## In4Au3SnBi intermetallic (space group P3m1), Ga incorporated on the In sublattice (site 4 of 4), 1 in every 16 substituted
rev-vdW-DF2 results
electronic density of states near the Fermi level (within about 0.4 eV): 0.367 states/eV per atom

## zirconium tantalum molybdenum sulfide ZrTaMo2S8 (space group P-6m2), neutral Mo-on-S antisite (site 2 of 4), simulation box of 36 atoms
rev-vdW-DF2 results
electronic density of states near the Fermi level (within about 0.4 eV): 0.462 states/eV per atom

## Y2IrPd3Ga4 (space group P-4m2), Ag substituting for Ir, 1 in 4
r2SCAN+SOC results
electronic density of states near the Fermi level (within about 0.4 eV): 0.520 states/eV per atom

## PdZnIn4 intermetallic (space group P4/mmm), Sn incorporated on the In sublattice, 1 in every 16 substituted
optB88-vdW results
electronic density of states near the Fermi level (within about 0.4 eV): 0.348 states/eV per atom